We ran HISS on S substituting for O (S_O) in monoclinic zirconium(IV) oxide (#14) (on the O site with 3 Zr neighbours at a mean 2.09 Å, net spin 0 μB at charge +6 and 1 μB at charge +5, in a metastable form at charge +6) (remark: it has rearranged away from the named sites; one charge is never the lowest (negative U); an unsure charge correction; one vibration describes it poorly; such values missed their lab check) and found that its Huang Rhys factor (charge +6, from the geometry of charge +5) is 89, its effective phonon energy (charge +6, along the +6/+5 configuration coordinate) is 38 meV, its Huang Rhys factor (charge +5, from the geometry of charge +6) is 55 and its effective phonon energy (charge +5, along the +6/+5 configuration coordinate) is 41 meV. We ran PBEsol ΔSCF on r2SCAN+rVV10 geometries on an N atom (bonded to H, C and N) of intact adsorbed 1,2,4-triazole on 1 ML H(fcc)/Ru(0001) (coverage 0.99 per nm²) (remark: not checked against measurements) and found that its core-level N 1s binding-energy shift (relative to N bonded to H, C and N in gaseous triazole, after adding the adsorbate-free surface's work function) is -1.39 eV.